DFT results

formula  case  functional  remark  reaction energy of filling the O vacancy (negative if favourable) (from ½F2, charge +2 when empty and +1 when filled, Fermi level at the conduction band minimum) [eV]
F_O defect in melt-quenched amorphous InGaZnO4 (quench rate: 270 K/ps)  O site, original bond lengths 1.82 Å (Ga), 2.13 Å (In), 2.18 Å (In)  HSE06 (relaxed in HSE06)  a learned potential made the glass; not checked against measurements; one site in one model  -4.69